1. LiScPdGe (P4/nmm): DFT (PBEsol) (remark: doubtful) density of electronic states g(E) within roughly 0.4 eV on either side of the Fermi level 0.444 states/eV per atom
2. W3Hf2Ta3C8 (P2/m, #10): HSE06 hybrid DFT density of electronic states g(E) within roughly 0.4 eV on either side of the Fermi level 0.243 states/eV per atom
3. Y8C2BiAs3 (Amm2, #38): r2SCAN meta-GGA density of electronic states g(E) within roughly 0.4 eV on either side of the Fermi level 0.663 states/eV per atom
4. CoPd2IrGe8 (C2), at 9 GPa: DFT-LDA density of electronic states g(E) within roughly 0.4 eV on either side of the Fermi level 0.279 states/eV per atom
5. ordered Mo0.5W0.5Al5 (P312, #149): DFT (PBEsol) density of electronic states g(E) within roughly 0.4 eV on either side of the Fermi level 0.191 states/eV per atom, Voigt–Reuss–Hill shear modulus 101.8 GPa, isotropic Young's modulus in the Voigt–Reuss–Hill (VRH) scheme 242.2 GPa, elastic modulus C11 249.7 GPa, elastic modulus C12 67.31 GPa, elastic modulus C13 61.79 GPa
6. Zr4Ni4LiAg (P4/mnc, #128): r2SCAN meta-GGA density of electronic states g(E) within roughly 0.4 eV on either side of the Fermi level 0.737 states/eV per atom, configurational energy (P4/m ordering taken as zero) 1.692 meV atom⁻¹
7. InAlBAs3 (P3m1), P3m1 order with 33% unlike pairs: r2SCAN meta-GGA density of electronic states g(E) within roughly 0.4 eV on either side of the Fermi level 0.047 states/eV per atom
8. Ba2InTe4 (P21/m), +3% biaxial strain in the (001) plane: WC density of electronic states g(E) within roughly 0.4 eV on either side of the Fermi level 0.153 states/eV per atom